First-principles data

| Formula | Symmetry | System | Method | Mean radial displacement of the defect's first coordination shell (positive outward) [Å] | Greatest distance moved by any host atom [Å] |
|---|---|---|---|---|---|
| Al16 Co7 Zr6 | Fm-3m | neutral vacancy on the cobalt sublattice (site 1 of 2), 29-site supercell | PBEsol | 0.011 | 0.035 |